Computed values

## ordered K₁.₅Na₀.₅ZnSe₂ in No. 8
HSE06 results
computed E_g: 3.02 eV

## CsK₄CuO₂Se in No. 123
GGA-PBEsol results
computed E_g: 1.14 eV

## MoNi₅ in No. 65
BLYP results
computed E_g: 0.00 eV

## Hf₂N₂S in No. 164
HSE06 results
computed E_g: 1.81 eV

## Sr6Bi3IBr2 in C2/m
HSE06 results
computed E_g: 1.30 eV

## ScZrRu₂ in No. 225
HSE06 results
computed E_g: 0.00 eV

## ordered Ba₀.₈Sr₀.₂Te in No. 166, uniaxial ε_[0001] = +3.6%, ε_⊥ = 0
GGA-PBEsol results
computed E_g: 1.49 eV

## Mg2SSe in R-3m, -2% biaxial strain in the (0001) plane
GLLB-SC results
computed E_g: 4.00 eV

## RbCl in No. 194
PBEsol+D3(BJ) results
computed E_g: 4.71 eV
observed: RbCl (rocksalt, Fm-3m): band gap 8.2 eV (80 K, direct, Γ15(3/2)-Γ1 interband threshold, optical absorption)

## Hf₂NbSb in No. 123
PBEsol+SOC results
computed E_g: 0.00 eV

## AgSbO₃ in No. 12
r2SCAN50 results
computed E_g: 4.92 eV
observed: AgSbO3 (phase not stated): band gap 2.4 eV

## ordered Mg₀.₄Zn₀.₆O in No. 119
GGA-PBEsol results
computed E_g: 1.33 eV
observed: Mg0.4Zn0.6O (alloy, wurtzite, P63mc): optical gap 4.35 eV (film, 298 K, direct-gap plot, excitonic edge, barrier layer, optical transmittance)

## La₂NiGa in No. 38, lattice parameters set to La₂PtGa values
vdW-DF-cx results
computed E_g: 0.00 eV

## CoNiGe₄ in No. 166, under an applied pressure of 2.5 GPa
HSE06 results
computed E_g: 0.00 eV

## zinc-blende SiGe in F-43m
GGA-PBEsol results
computed E_g: 0.46 eV
observed: Si0.5Ge0.5 (alloy, amorphous): optical gap 1.43 eV (film, hydrogenated a-Si,Ge:H, about 50 at.% Ge, magnetron sputtered, Tauc plot)

## RbCN in Pmmn
HSE06 results
computed E_g: 6.92 eV

## SrAg₆F₈ in No. 148, +1.5% strain applied along the [1-100] axis
GGA-PBEsol results
computed E_g: 0.65 eV

## HfTiNbGa in No. 99
HSE06 results
computed E_g: 0.00 eV

## Ca₂NI in No. 194, +3% equibiaxial strain in (10-10)
mBEEF results
computed E_g: 2.80 eV

## AcSBr in No. 129, -2.4% strain applied along the [001] axis
r2SCAN+SOC results
computed E_g: 3.61 eV

## ordered Mg₀.₅Hg₀.₅SnAsP in No. 5
r²SCAN results
computed E_g: 0.56 eV

## Zr₂VC₃ in No. 139
HSE06 results
computed E_g: 0.00 eV

## InAl5P4As2 in P3m1
evGW0@r2SCAN results
computed E_g: 1.26 eV

## Nb3B4 in Immm
HSE12s results
computed E_g: 0.00 eV
observed: band gap 0 eV (metallic, no gap)

## KScS₂ in No. 164
AM05+SOC results
computed E_g: 1.70 eV

## LaRu₂Ge₂ in No. 139
LDA (VWN) results
computed E_g: 0.00 eV

## GePbCSn in No. 9, under an applied pressure of 5 GPa
mTASK results
computed E_g: 0.00 eV

## Cu2HgO4 in I41/amd
r2SCAN+D4 results
computed E_g: 0.65 eV

## ZnIn₂SnN₄ in No. 82
revPBE0 results
computed E_g: 1.41 eV

## GaN in No. 136
M11-L results
computed E_g: 2.21 eV
observed: GaN (2H, P63mc): band gap 3.39 eV (300 K)

## In₄AlGaN₆ in No. 6, -1% strain applied along the [100] axis
LDA results
computed E_g: 0.29 eV

## HfTiAu2 in P4mm, -2.25% biaxial strain in the (001) plane
PBEsol+DMFT results
computed E_g: 0.00 eV